Calculated properties

At the DFT-r2SCAN level, diffusion of the interstitial F along the Σ9 (221)[1-10] symmetric tilt grain boundary in CsCl-type NiAl (remark: not checked against measurements) shows a segregation energy referenced to the identical defect in bulk NiAl (negative values favor segregation) of -2.26 eV.